Computed values

InP, -0.5% uniaxial strain along [110]; PBE0; calculated direct band gap 1.993 eV [measured: unstrained InP (F-43m): band gap 1.34 eV (298 K)]
Al4Sb3P (P-43m), +2% uniaxial strain along [111]; HSE06@PBE; calculated direct band gap 1.470 eV
cubic SrF2, at 2 GPa; GW (G₀W₀@PBE); calculated direct band gap 10.22 eV
hexagonal Ba3BPO7 (P6_3mc), -1.5% uniaxial strain along [0001]; r2SCAN; calculated direct band gap 3.897 eV
InGa2BN4 (P3m1); HSE06@PBE; calculated direct band gap 1.836 eV
ZrTi3O8 (C2/m), at 6 GPa; GLLB-SC; calculated direct band gap 4.205 eV
trigonal PbSbAsO6 (P-31c), +2.4% biaxial strain in the (0001) plane, other dimensions held; LDA; calculated direct band gap 1.876 eV
rhombohedral ZnGeN2 (R-3m); PBEsol; calculated direct band gap 1.023 eV [measured: ZnGeN2 (orthorhombic, Pna21): band gap 3.3 eV]